Calculated properties

Crystal & Space group & Theory & Energy of formation [eV per atom] \\
\hline
IrRh$_{4}$ & I4/m, No. 87 & r²SCAN+D3(BJ)-ATM & 0.0 \\
TaAlSi & P3$_{2}$12, No. 153 & PBEsol & -0.4 \\